We ran PBE+D3(BJ) on VSnS2Se2 in P-3m1 and found that its formation energy is -0.52 eV per atom.
When Cu₂PdH₂ in I4/mmm is calculated with SevenNet-0 (machine-learned potential), the formation energy is -0.03 eV per atom.
When VTa2CN2 in P3m1 is calculated with PBEsol, the formation energy is -0.97 eV per atom.
We ran PET-OMat-S (machine-learned potential) on YRu₂Ge₂ in I4/mmm and found that its formation energy is -0.64 eV per atom.
We ran LDA on WSeTe in P6̄m2 (remark: doubtful: it includes the strain energy of another functional's geometry) and found that its formation energy is -0.31 eV per atom.
When Sc₃NbN₄ in Pm3̄m is calculated with r2SCAN, the formation energy is -1.99 eV per atom.
When BiSbS₃ in R3m is calculated with LDA (remark: doubtful: it includes the strain energy of another functional's geometry), the formation energy is -0.45 eV per atom.
When TaWC₂ in P3m1 is calculated with PET-MAD-S 1.6 (machine-learned potential), the formation energy is 0.13 eV per atom.